DFT results

| crystal | space group | system | theory | calculated direct band gap [eV] |
|---|---|---|---|---|
| NaBi2TaO6 | R3 | -3% biaxial strain in the (10-10) plane | HSE06 hybrid DFT | 4.199 |
| Tl2Se5 | I4/m | - | DD-r²SCANH | 1.495 |
| ScAsS2 | P1 | - | HSE06 hybrid DFT | 2.032 |
| MgSnSe2 | P-3m1 | - | N12-SX | 0.870 |